DFT results

Formula & Space group & Case & Theory & Remark & Result \\
\hline
CV2 & P-3m1 & F substituting for C, 1 in 9 & PBEsol & - & electronic DOS in a window of about ±0.4 eV centered on the Fermi energy 0.648 states/eV per atom \\
cubic Ag$_{3}$Hg & Pm$\bar{3}$m, #221 & Al incorporated on the Hg sublattice, substitution level 1/8 & HSE06 & - & electronic DOS in a window of about ±0.4 eV centered on the Fermi energy 0.221 states/eV per atom \\
trigonal Mg$_{3}$Y$_{3}$RhAgCu & P3, #143 & neutral N interstitial, 27 atoms per supercell & r2SCAN & - & electronic DOS in a window of about ±0.4 eV centered on the Fermi energy 0.647 states/eV per atom \\
trigonal Ti$_{8}$C$_{3}$P$_{2}$N$_{3}$ & P$\bar{3}$m1, #164 & - & PBEsol & - & electronic DOS in a window of about ±0.4 eV centered on the Fermi energy 0.340 states/eV per atom \\
rutile vanadium dioxide & P4$_{2}$/mnm, #136 & Se incorporated on the O sublattice, 25% Se doping & rMGGAC & doubtful: the run may have ended in a false, metastable or unconverged electronic or spin state & electronic DOS in a window of about ±0.4 eV centered on the Fermi energy 0.449 states/eV per atom; spin polarization near the Fermi level 80.24 %; total spin moment m$_{s}$ of the cell 2.394 μ_B; largest local magnetic moment (spin contribution) 1.486 μ_B \\
AgSbTe2 & P-3m1 & - & r2SCAN+D3(BJ) & - & electronic DOS in a window of about ±0.4 eV centered on the Fermi energy 0.472 states/eV per atom \\
tetragonal Be$_{12}$Mo & I4/mmm, #139 & neutral Mo on the Be site (12-fold site), 52 atoms per supercell & PBEsol & - & electronic DOS in a window of about ±0.4 eV centered on the Fermi energy 0.219 states/eV per atom \\
bismuth-I & - & Pb substitutional, substitution level 1/32 & PBEsol+SOC & doubtful & electronic DOS in a window of about ±0.4 eV centered on the Fermi energy 0.299 states/eV per atom \\
NbIr & Pmma & V substituting for Nb (site 2 of 2), 1 in 12 & OFR2 & - & electronic DOS in a window of about ±0.4 eV centered on the Fermi energy 0.876 states/eV per atom \\
IrBi3O7 & Cmcm & substitutional S impurity at the O site (site 2 of 4), 1 in 28 & BEEF-vdW & - & electronic DOS in a window of about ±0.4 eV centered on the Fermi energy 0.382 states/eV per atom \\
orthorhombic Ca$_{2}$AgSi$_{3}$ & Fmmm, #69 & - & rev-vdW-DF2 & - & electronic DOS in a window of about ±0.4 eV centered on the Fermi energy 0.235 states/eV per atom \\
hexagonal YZr$_{11}$ & P6/mmm, #191 & neutral vacant Zr site (next to 12 Zr), 36 atoms per supercell & LDA & - & electronic DOS in a window of about ±0.4 eV centered on the Fermi energy 1.331 states/eV per atom \\
monoclinic SrLa$_{2}$InN & P2/m, #10 & Ga incorporated on the In sublattice, substitution level 1/6 & r2SCAN+SOC & - & electronic DOS in a window of about ±0.4 eV centered on the Fermi energy 0.501 states/eV per atom \\
Fe3Pt2Ni7 & P4/mmm & - & r2SCAN & - & electronic DOS in a window of about ±0.4 eV centered on the Fermi energy 0.610 states/eV per atom; spin polarization near the Fermi level -59.19 %; largest local magnetic moment (spin contribution) 3.346 μ_B \\
hexagonal Mg$_{5}$ZnGa$_{2}$ & P6$_{3}$/mmc, #194 & Au incorporated on the Mg sublattice (4-fold site), substitution level 1/30 & rMS-RPBEl & - & electronic DOS in a window of about ±0.4 eV centered on the Fermi energy 0.284 states/eV per atom \\
1T-NbSe2 & P-3m1 & - & r2SCAN & - & electronic DOS in a window of about ±0.4 eV centered on the Fermi energy 0.527 states/eV per atom \\
TaTi3C4 & Pm-3m & neutral Ta vacancy, 32-atom cell & PBEsol & - & electronic DOS in a window of about ±0.4 eV centered on the Fermi energy 0.246 states/eV per atom \\
rhombohedral La$_{3}$Y$_{5}$S$_{8}$ & R$\bar{3}$m, #166 & neutral vacant La site, 32 atoms per supercell & HSE06 & - & electronic DOS in a window of about ±0.4 eV centered on the Fermi energy 0.352 states/eV per atom \\
tetragonal Sr$_{2}$Pt$_{4}$NiGa$_{3}$ & P$\bar{4}$m2, #115 & neutral vacant Ga site (5-fold site), 30 atoms per supercell & HSE06 & - & electronic DOS in a window of about ±0.4 eV centered on the Fermi energy 0.330 states/eV per atom \\
orthorhombic RuNiGe$_{4}$ & Fmmm, #69 & neutral vacant Ru site, 24 atoms per supercell & r2SCAN+rVV10 & - & electronic DOS in a window of about ±0.4 eV centered on the Fermi energy 0.389 states/eV per atom \\
CaMg6Cu6 & C2/m & neutral Cu vacancy (site 2 of 2), 26-atom cell & SG4 & - & electronic DOS in a window of about ±0.4 eV centered on the Fermi energy 0.431 states/eV per atom \\
tetragonal CrAu$_{3}$ & I4/mmm, #139 & neutral vacant Cr site, 32 atoms per supercell & PBEsol & - & electronic DOS in a window of about ±0.4 eV centered on the Fermi energy 0.385 states/eV per atom; spin polarization near the Fermi level 1.59 %; total spin moment m$_{s}$ of the cell 4.615 μ_B; largest local magnetic moment (spin contribution) 3.719 μ_B \\
rhombohedral Mg$_{2}$TiIn$_{3}$S$_{8}$ & R$\bar{3}$m, #166 & - & r2SCAN-L & - & electronic DOS in a window of about ±0.4 eV centered on the Fermi energy 0.156 states/eV per atom; spin polarization near the Fermi level 84.85 %; largest local magnetic moment (spin contribution) 0.799 μ_B \\
tetragonal MoPt$_{6}$Pd & P4/mmm, #123 & neutral vacant Mo site, 32 atoms per supercell & r2SCAN+SOC & - & electronic DOS in a window of about ±0.4 eV centered on the Fermi energy 1.016 states/eV per atom \\
tetragonal Pt$_{5}$CdSi & P4/mmm, #123 & - & r2SCAN & - & electronic DOS in a window of about ±0.4 eV centered on the Fermi energy 0.604 states/eV per atom \\
Ta7Nb5 & Cmmm & V substituting for Nb (site 3 of 3), 1 in 10 & r2SCAN & - & electronic DOS in a window of about ±0.4 eV centered on the Fermi energy 1.335 states/eV per atom \\
monoclinic Hf$_{5}$Ti$_{3}$C$_{8}$ & Cm, #8 & N incorporated on the C sublattice (site 4 of 8), substitution level 1/24 & PBEsol & - & electronic DOS in a window of about ±0.4 eV centered on the Fermi energy 0.154 states/eV per atom \\
tetragonal NbPd$_{6}$Zn & P4/mmm, #123 & neutral vacant Pd site (next to 4 Nb and 8 Pd), 32 atoms per supercell & HSE06 & - & electronic DOS in a window of about ±0.4 eV centered on the Fermi energy 0.230 states/eV per atom \\
WTi2VO8 & Cmmm & - & PBEsol & not the ground state & electronic DOS in a window of about ±0.4 eV centered on the Fermi energy 0.493 states/eV per atom; spin polarization near the Fermi level 40.69 %; largest local magnetic moment (spin contribution) 1.471 μ_B \\
orthorhombic Ti$_{4}$BN$_{2}$ & Cmcm, #63 & - & r2SCAN+SOC & - & electronic DOS in a window of about ±0.4 eV centered on the Fermi energy 0.437 states/eV per atom \\
Ca2Ag3Ga4Al & P-4m2 & neutral Ca vacancy, 30-atom cell & r2SCAN+rVV10 & - & electronic DOS in a window of about ±0.4 eV centered on the Fermi energy 0.429 states/eV per atom \\
cubic Sc$_{2}$Ni$_{6}$B & Fm$\bar{3}$m, #225 & C incorporated on the B sublattice, substitution level 1/4 & r2SCAN & doubtful: the average over energy may be far from the value at the Fermi level itself, and can even change the other way & electronic DOS in a window of about ±0.4 eV centered on the Fermi energy 0.464 states/eV per atom \\